1. brownmillerite-type Sr2Fe2O5 in Ima2, No. 46: r2SCAN+U specific heat capacity at constant volume c_V (T = 298 K) 0.500 J/g·K
2. monoclinic K7Fe5S10 in C2/c, No. 15: r2SCAN+rVV10 specific heat capacity at constant volume c_V (T = 298 K) 0.580 J/g·K
3. orthorhombic chromium(III) arsenate in Pnma, No. 62: r2SCAN+U specific heat capacity at constant volume c_V (T = 298 K) 0.542 J/g·K
4. monoclinic LiBeN in P2_1/c, No. 14: r²SCAN specific heat capacity at constant volume c_V (T = 298 K) 1.48 J/g·K